| Crystal | Symmetry | Case | Method | Remark | Total germanium spin population [electrons] | Total oxygen spin population [electrons] |
|---|---|---|---|---|---|---|
| α-quartz GeO2 | P3121 | vacancy of O, charge +1, spin 1/2, about C1 symmetry | DD-PBE0 on HSE06 geometries | this charge is never the stable one | 0.65 | 0.35 |